{"compound": "Ge3Si8C", "space_group": "Cm", "method": "GFN1-xTB (tight binding)", "V/N [A^3/atom]": 21.4}
{"compound": "R-phase BiFeO₃", "method": "PBE0", "net magnetization [μB per atom]": 0.00, "expt.": "BiFeO3 (perovskite): saturation moment per atom = 0.01 μB (in a saturating field, 5 K, weak ferromagnetism of canted antiferromagnet, epitaxial film, SQUID magnetometry)"}
{"compound": "PbZn₄S₅", "space_group": "I4̄m2, tetragonal", "method": "DFT-PBE", "enthalpy of formation [eV atom⁻¹]": -0.67}
{"compound": "Li₈PbO₆", "space_group": "R3̄, rhombohedral", "system": "uniaxial strain ε = -1.6% along [0001]", "method": "DFT-PBEsol", "E(ε) − E(0) [meV atom⁻¹]": 1.238, "uniaxial stress σ (positive in tension) [GPa]": -2.309}
{"compound": "HfNb2Mo3N6", "space_group": "P-6m2", "system": "P-6m2 order with 33% unlike pairs", "method": "DFT-PBEsol", "V/N [A^3/atom]": 10.3}
{"compound": "WNbS₃Se", "space_group": "P3m1, trigonal", "method": "PBE+D3(BJ)", "near-Fermi-level density of states (DOS, window half-width ≈ 0.2 eV) [states/eV per atom]": 0.459}
{"compound": "ordered MnSi₀.₅Ge₀.₅", "space_group": "P2₁, monoclinic", "system": "[100]–[010] shear strain: +2.25%", "method": "DFT-PBE", "calculated VBM–CBM gap [eV]": 0.00}
{"compound": "Ta₂Nb₂AsP₃", "space_group": "C2, monoclinic", "method": "LAK", "remark": "doubtful: it includes the strain energy of another functional's geometry", "enthalpy of formation [eV atom⁻¹]": -0.85}
{"compound": "chalcopyrite CdSnAs2", "space_group": "I-42d", "method": "DFT-PBEsol", "V/N [A^3/atom]": 28.0}
{"compound": "GaAlSeS", "space_group": "P3m1, trigonal", "system": "(0001) biaxial strain, ε = +2.4%", "method": "r2SCAN+D3(BJ)", "V/N [A^3/atom]": 24.0}
{"compound": "Cu", "method": "DFT-PBEsol", "near-Fermi-level density of states (DOS, window half-width ≈ 0.2 eV) [states/eV per atom]": 0.298, "average electron speed at the Fermi level [10⁵ m/s]": 10.94, "G_H [GPa]": 58.50, "Hill-averaged Young's modulus [GPa]": 157.0, "elastic constant C11 [GPa]": 205.4, "elastic constant C12 [GPa]": 145.8, "expt.": "shear modulus = 44 GPa (fcc), Young's modulus = 117 GPa (hard temper), C11 = 168.4 GPa (fcc), C12 = 121 GPa (single crystal, 300 K)"}
{"compound": "HgCdSeTe", "space_group": "P3m1", "system": "on the lattice of HgZnSeTe", "method": "DFT (LDA)", "calculated VBM–CBM gap [eV]": 0.00}